Crystal & Space group & System & Functional & Remark & Result \\
\hline
Ta2N & P-3m1, No. 164 & randomly placed B atoms on N sites, concentration 36% on the nitrogen sublattice, 12.1 per 100 sites overall, frozen ions, orientationally averaged & LDA + Kubo-Greenwood on PBEsol geometries & not checked against measurements & residual resistivity 30.2 μΩ cm; residual resistivity per defect concentration 2.5 μΩ cm per % of sites \\
TiSi2 & Fddd, No. 70 & randomly placed B atoms on Si sites, concentration 18% on the silicon sublattice, 11.9 per 100 sites overall, frozen ions, orientationally averaged & LDA + Kubo-Greenwood on PBEsol geometries & not checked against measurements & residual resistivity 79.3 μΩ cm; residual resistivity per defect concentration 6.7 μΩ cm per % of sites \\
WC & P-6m2, No. 187 & randomly placed O atoms on C sites, concentration 6% on the carbon sublattice, 2.9 per 100 sites overall, frozen ions, orientationally averaged & r2SCAN + Kubo-Greenwood on PBEsol geometries & not checked against measurements; over 15% unsure, as the sampled cells differ; the extrapolation to zero broadening is over 20% unsure; the cells have too few levels near the Fermi level for a sure extrapolation & residual resistivity 11.1 μΩ cm; residual resistivity per defect concentration 3.8 μΩ cm per % of sites \\
Ta & Im-3m, No. 229 & randomly placed interstitial N atoms, concentration of 12.0 per 100 host sites, no thermal vibrations, isotropic average & r2SCAN + Kubo-Greenwood on PBEsol geometries & not checked against measurements & residual resistivity 63.2 μΩ cm; residual resistivity per defect concentration 5.3 μΩ cm per % of sites \\
TaSi2 & P6222, No. 180 & randomly placed Si atoms on Ta sites, concentration 17% on the tantalum sublattice, 5.8 per 100 sites overall, frozen ions, orientationally averaged & r2SCAN + Kubo-Greenwood on PBEsol geometries & not checked against measurements; many defects may have changed form on relaxing & residual resistivity 170 μΩ cm; residual resistivity per defect concentration 29 μΩ cm per % of sites \\
IrAl & Pm-3m, No. 221 & randomly placed Al vacancies, concentration 12% on the aluminum sublattice, 6.1 per 100 sites overall, frozen ions, orientationally averaged & PBEsol + Kubo-Greenwood & not checked against measurements; over 15% unsure, as the sampled cells differ; spin-orbit coupling, which is left out, would probably raise it & residual resistivity 19.5 μΩ cm; residual resistivity per defect concentration 3.2 μΩ cm per % of sites \\
TiC & Fm-3m, No. 225 & randomly placed Cl atoms on C sites, concentration 12% on the carbon sublattice, 5.8 per 100 sites overall, frozen ions, orientationally averaged & LDA + Kubo-Greenwood on PBEsol geometries & not checked against measurements & residual resistivity 105 μΩ cm; residual resistivity per defect concentration 18 μΩ cm per % of sites \\
amorphous Cu80C20 & - & melt-quenched, atoms at rest & PBEsol + Kubo-Greenwood & the same calculation in r2SCAN missed its lab check on glasses; some light atoms bonded to each other; not fully relaxed; a learned potential made the glass & residual resistivity 139 μΩ cm \\
W80P20 in amorphous form & - & melt-quenched, static structure & PBEsol + Kubo-Greenwood & the same calculation in r2SCAN missed its lab check on glasses; a learned potential made the glass & residual resistivity 143 μΩ cm \\
amorphous Mo3Al & - & melt-quenched, atoms at rest & PBEsol + Kubo-Greenwood & the same calculation in r2SCAN missed its lab check on glasses; a learned potential made the glass & residual resistivity 131 μΩ cm \\
HfN in amorphous form & - & melt-quenched, static structure & PBEsol + Kubo-Greenwood & the same calculation in r2SCAN missed its lab check on glasses; the true value may be far higher, owing to localization; a learned potential made the glass & residual resistivity 390 μΩ cm \\
HfSi2 & Cmcm, No. 63 & randomly placed Hf vacancies, concentration 18% on the hafnium sublattice, 5.9 per 100 sites overall, frozen ions, orientationally averaged & PBEsol + Kubo-Greenwood & not checked against measurements & residual resistivity 129 μΩ cm; residual resistivity per defect concentration 22 μΩ cm per % of sites \\
Ir & Fm-3m & randomly placed Si atoms on Ir sites, 12.0 per 100 lattice sites, atoms at rest, averaged over directions & LDA + Kubo-Greenwood on PBEsol geometries & not checked against measurements & residual resistivity 56.5 μΩ cm; residual resistivity per defect concentration 4.7 μΩ cm per % of sites \\
Ti & P63/mmc, No. 194 & randomly placed interstitial B atoms, concentration of 3.1 per 100 host sites, no thermal vibrations, isotropic average & r2SCAN + Kubo-Greenwood on PBEsol geometries & not checked against measurements & residual resistivity 83.7 μΩ cm; residual resistivity per defect concentration 27 μΩ cm per % of sites \\
NiSi2 & Fm-3m & randomly placed C atoms on Si sites, 12.1 per 100 lattice sites, or 18% of the Si sites, atoms at rest, averaged over directions & r2SCAN + Kubo-Greenwood on PBEsol geometries & not checked against measurements; the lattice partly rebuilt itself on relaxing; a cell changed shape, which a film might not allow; not fully relaxed & residual resistivity 202 μΩ cm; residual resistivity per defect concentration 17 μΩ cm per % of sites \\
CoSi2 & Fm-3m & randomly placed C atoms on Si sites, 12.1 per 100 lattice sites, or 18% of the Si sites, atoms at rest, averaged over directions & PBEsol + Kubo-Greenwood & not checked against measurements; the true value may be far higher, owing to localization; the lattice partly rebuilt itself on relaxing; not fully relaxed & residual resistivity 328 μΩ cm; residual resistivity per defect concentration 27 μΩ cm per % of sites \\
Pd2Si & P-62m, No. 189 & randomly placed Pd vacancies, concentration 5% on the palladium sublattice, 3.2 per 100 sites overall, frozen ions, orientationally averaged & PBEsol + Kubo-Greenwood & not checked against measurements; the extrapolation to zero broadening is over 20% unsure; part may come from the host's own distortion & residual resistivity 27.6 μΩ cm; residual resistivity per defect concentration 8.7 μΩ cm per % of sites \\
Al3Nb & I4/mmm, No. 139 & antisite disorder, D0_22 structure, long-range order parameter S = 0.50 (1 = ordered, 0 = random), static lattice, orientationally averaged & r2SCAN + Kubo-Greenwood on PBEsol geometries & not checked against measurements; unreliable and perhaps mostly an artifact, as the method gives even the perfect crystal a sizable resistivity; the host has few or slow carriers, so it may be off severalfold; a cell changed shape, which a film might not allow & residual resistivity 167 μΩ cm \\
Al & Fm-3m, No. 225 & randomly placed interstitial N atoms, concentration of 2.9 per 100 host sites, no thermal vibrations, isotropic average & PBEsol + Kubo-Greenwood & not checked against measurements & residual resistivity 10.1 μΩ cm; residual resistivity per defect concentration 3.5 μΩ cm per % of sites \\
NiSi & Pnma, No. 62 & randomly placed interstitial O atoms, concentration of 6.2 per 100 host sites, no thermal vibrations, isotropic average & r2SCAN + Kubo-Greenwood on PBEsol geometries & not checked against measurements; a cell changed shape, which a film might not allow; not fully relaxed & residual resistivity 115 μΩ cm; residual resistivity per defect concentration 18 μΩ cm per % of sites \\
W2N & I41/amd, No. 141 & randomly placed N vacancies, concentration 9% on the nitrogen sublattice, 3.1 per 100 sites overall, frozen ions, orientationally averaged & LDA + Kubo-Greenwood on PBEsol geometries & not checked against measurements & residual resistivity 44.4 μΩ cm; residual resistivity per defect concentration 14 μΩ cm per % of sites \\
Ru65B35 in amorphous form & - & melt-quenched, static structure & PBEsol + Kubo-Greenwood & the same calculation in r2SCAN missed its lab check on glasses; a learned potential made the glass & residual resistivity 119 μΩ cm \\
ScSi in amorphous form & - & melt-quenched, static structure & LDA + Kubo-Greenwood on PBEsol geometries & the same calculation in r2SCAN missed its lab check on glasses; a learned potential made the glass & residual resistivity 226 μΩ cm \\
CuAl & C2/m & randomly placed Al vacancies, 6.0 per 100 lattice sites, or 12% of the Al sites, atoms at rest, averaged over directions & LDA + Kubo-Greenwood on PBEsol geometries & not checked against measurements & residual resistivity 39.6 μΩ cm; residual resistivity per defect concentration 6.6 μΩ cm per % of sites \\